Sr2LaSi6 (space group P6/mmm) by r2SCAN => hyperbolic window width 0.00 eV, avg. Im ε_inter for λ from 800 to 2500 nm 43
La2RhPt3Zn4 (space group P-4m2) by r2SCAN => hyperbolic window width 0.00 eV, avg. Im ε_inter for λ from 800 to 2500 nm 36
CaMg4In2 (space group P42/mnm) by r2SCAN => hyperbolic window width 0.00 eV, avg. Im ε_inter for λ from 800 to 2500 nm 58
SrPdPtGa2 (space group P4/nmm) by r2SCAN => hyperbolic window width 0.00 eV, avg. Im ε_inter for λ from 800 to 2500 nm 41
Pd5AgGa3 (space group P63/mcm) by r2SCAN => hyperbolic window width 0.00 eV, avg. Im ε_inter for λ from 800 to 2500 nm 39
MgPt3B (space group R-3m) by r2SCAN => hyperbolic window width 0.00 eV, avg. Im ε_inter for λ from 800 to 2500 nm 29
La4PtAg2In (space group R-3m) by r2SCAN => hyperbolic window width 0.00 eV, avg. Im ε_inter for λ from 800 to 2500 nm 34
Ba2AuZn3 (space group Fmmm) by r2SCAN => hyperbolic window width 0.00 eV, avg. Im ε_inter for λ from 800 to 2500 nm 35
Mg2Hf2Ir3 (space group R-3m) by r2SCAN => hyperbolic window width 0.00 eV, avg. Im ε_inter for λ from 800 to 2500 nm 36
Dy6Ni2Sn (space group Immm) by r2SCAN => hyperbolic window width 0.00 eV, avg. Im ε_inter for λ from 800 to 2500 nm 39
Ir3PdSn4 (space group P2/m) by r2SCAN => hyperbolic window width 0.00 eV, avg. Im ε_inter for λ from 800 to 2500 nm 21
Y2Pd3Ge4 (space group Cmce) by r2SCAN => hyperbolic window width 0.00 eV, avg. Im ε_inter for λ from 800 to 2500 nm 44
Mg5Pd2Au (space group Pbam) by r2SCAN => hyperbolic window width 0.00 eV, avg. Im ε_inter for λ from 800 to 2500 nm 45
MnFe3Al2 (space group Cmmm) by r2SCAN => hyperbolic window width 0.00 eV, avg. Im ε_inter for λ from 800 to 2500 nm 46
Zr (space group Ibam) by r2SCAN => hyperbolic window width 0.00 eV, avg. Im ε_inter for λ from 800 to 2500 nm 44
Ge2Se3 (space group R-3m) by r2SCAN+rVV10 => hyperbolic window width 0.30 eV, avg. Im ε_inter for λ from 800 to 2500 nm 14